At the r²SCAN level, TaW$_{3}$S$_{6}$Te$_{2}$ (space group P3m1, No. 156) (remark: doubtful: it includes the strain energy of another functional's geometry) shows a ΔE$_{f}$ of -0.69 eV per atom.